First-principles data

TaV2Ge2 (space group P4/mbm)
functional: LAK
N(E) within ~0.2 eV of E_F: 0.729 states/eV per atom

tetragonal MoRh3Al2 (space group P4/mmm, tetragonal), -1.5% uniaxial strain along [001]
functional: DFT-PBEsol
remark: doubtful: the average over energy may be far from the value at the Fermi level itself, and can even change the other way
N(E) within ~0.2 eV of E_F: 0.343 states/eV per atom